## GdCrPoO6 (space group P-31c)
r²SCAN results
mean spins with what they induce (Gd): 6.99 μB
mean spins with what they induce (Cr): 2.7 μB

## Sr3Sc2Bi4 (space group C2/m, no. 12)
r2SCAN+rVV10 results
mean Bader basin volume (Sr): 21.9 Å³
mean Bader basin volume (Sc): 14.8 Å³
mean Bader basin volume (Bi): 54.1 Å³

## Sc6GaBi2 (space group P-62m, no. 189)
r²SCAN results
mean Bader charge (Sc): 1.22 e
mean Bader charge (Ga): -2.93 e
mean Bader charge (Bi): -2.20 e

## In2Ga3Sn2 (space group P-1, no. 2)
r²SCAN results
nearest neighbours (Ga–Ga): 2.66 Å
nearest neighbours (Ga–Sn): 2.76 Å
nearest neighbours (In–Ga): 2.82 Å

## SmPaSe4 (space group C2/m, no. 12)
r2SCAN+rVV10 results
mean Bader charge (Sm): 1.87 e
mean Bader charge (Pa): 2.17 e
mean Bader charge (Se): -1.01 e

## LaB2C (space group Pbam)
r²SCAN results
states at the Fermi level: 0.20 per eV per atom

## MnPdO4 (space group C2/m)
r2SCAN+U+rVV10 results
bulk modulus: 78 GPa

## Pd3PtIn (space group P-1)
r²SCAN results
mean Bader charge (Pd): -0.17 e
mean Bader charge (Pt): -0.42 e
mean Bader charge (In): 0.92 e

## SrZn6Ga2 (space group P4/mmm, no. 123)
r²SCAN results
resistivity times mean free path along worst axis: 13.6 ×10⁻¹⁶ Ω m²

## BaZnMo2O8 (space group P-3m1, no. 164)
r²SCAN results
hole mass (in the ab plane): 2.1 m_e
hole mass (along c): 11 m_e

## RbAgPaSe3 (space group Cmcm, no. 63)
r2SCAN+rVV10 results
mean Bader basin volume (Rb): 27.7 Å³
mean Bader basin volume (Ag): 20.8 Å³
mean Bader basin volume (Pa): 21.3 Å³
mean Bader basin volume (Se): 34.3 Å³

## CrMnRuSi (space group F-43m, no. 216)
r²SCAN results
site moments (Cr): -2.48 μB
site moments (Mn): 3.44 μB
site moments (Ru): 0.12 μB
site moments (Si): 0.05 μB

## In6PuO12 (space group R-3)
r2SCAN+U results
field gradient Vzz (In): -11.2 ×10²¹ V/m²
field gradient's asymmetry (In): 0.71
quadrupole coupling size (In): 210 MHz
highest NQR line (In): 33.5 MHz

## La3In2Al4 (space group C2/m, no. 12)
r²SCAN results
resistivity times mean free path along worst axis: 30.4 ×10⁻¹⁶ Ω m²

## Rb2PuI6 (space group P-1)
r2SCAN+rVV10 results
field gradient Vzz (Rb): -1.67 ×10²¹ V/m²
field gradient's asymmetry (Rb): 0.18
quadrupole coupling size (Rb): 5.39 MHz
highest NQR line (Rb): 2.71 MHz

## Hf6NS (space group R-3, no. 148)
r²SCAN results
colour CIELAB (L*): 76
colour CIELAB (a*): 0.00
colour CIELAB (b*): 1
colour CIELAB (C*): 1

## SrMoO3(HAsO4)·H2O (space group C2/c, no. 15)
r²SCAN results
hole mass (at 10° from the normal to the bc plane): 2.6 m_e

## SrAu2Sn (space group P63/mmc)
r²SCAN results
unscreened plasma energy of free electrons: 5.55 eV
least unscreened plasma energy over polarisations: 2.71 eV
lowest plasmon: 9.11 eV
plasmonic quality −ε1/ε2 at 633 nm: 0.73
sunlight absorbed by an opaque piece: 36 %
daylight through a 10 nm film: 46 %

## BaPt3P2 (space group C2/m)
r²SCAN results
mean Bader basin volume (Ba): 24.5 Å³
mean Bader basin volume (Pt): 22.7 Å³
mean Bader basin volume (P): 14.5 Å³

## FeNi5 (space group Amm2, no. 38)
r²SCAN results
log moment slope with log volume: 0.58
hydrostatic bulk modulus: 212 GPa

## La12Fe2In3 (space group I4/mmm)
r²SCAN results
states at the Fermi level per eV per atom of its element (La 5d): 0.93
states at the Fermi level per eV per atom of its element (La 4f): 0.088
states at the Fermi level per eV per atom of its element (Fe 3d): 0.47
states at the Fermi level per eV per atom of its element (In 5s): 0.015
states at the Fermi level per eV per atom of its element (In 5p): 0.30

## Ca2Au7Ge2 (space group C2/m, no. 12)
r²SCAN results
resistivity times mean free path along worst axis: 28.2 ×10⁻¹⁶ Ω m²

## AgAu5Al4 (space group Immm, no. 71)
r²SCAN results
colour CIELAB (L*): 86
colour CIELAB (a*): 0.00
colour CIELAB (b*): 1
colour CIELAB (C*): 1

## Ti6PdSe2 (space group P-62m, no. 189)
r²SCAN results
unscreened plasma energy of free electrons: 2.70 eV
least unscreened plasma energy over polarisations: 1.48 eV
lowest plasmon: 6.24 eV
plasmonic quality −ε1/ε2 at 633 nm: 0.17
sunlight absorbed by an opaque piece: 39 %
daylight through a 10 nm film: 21 %